DD-r2SCANH run on LaInF6 (Fm-3m), O_F center, 1 in every 24 substituted (remark: doubtful: the run may have ended in a false, metastable or unconverged electronic or spin state) finished: theoretical largest energy gap near the Fermi level = 5.617 eV, theoretical ε(lowest unoccupied) − ε(highest occupied) = 0.000 eV